Simulation summary

formula, case, method, density of states within about 0.2 eV of the Fermi level [states/eV per atom]
NiAs-type TiS(10-10) surface, 5.6 Å film, PBE+rVV10L, 0.631